DFT (PBEsol) gives HfTaW2Si4C8 (space group Cm) an enthalpy of formation of 0.11 eV per atom.